{"formula": "Sr₂CrRuO₆", "sg": "#87", "xc": "r2SCAN+U", "density [g/cm³]": 5.99, "energy above competing phases [meV/atom]": -60}